[GGA-PBE] CoCuC₂ (space group Amm2, orthorhombic), at 4.5 GPa (remark: doubtful: the run may have ended in a false, metastable or unconverged electronic or spin state): density of states within about 0.2 eV of the Fermi level = 0.569 states/eV per atom, mean Fermi velocity = 2.940 10⁵ m/s
[vdW-DF-cx] copper indium diselenide (space group P3m1, trigonal), ε_biax = +2% in the (0001) plane: energy relative to the unstrained cell = 6.403 meV/atom, mean in-plane stress, positive in tension = 2.011 GPa